DFT results

With PBEsol, we obtain for Zn2MgSi2O7 (P-421m) (remark: doubtful) a hole mass (harmonic mean over directions) of 5.004 m_e.

Calculations on PbNbNO2 (P4/mmm) with rSCAN (remark: doubtful: the gap is so narrow that the bands may be inverted) yield a hole mass (harmonic mean over directions) of 0.337 m_e.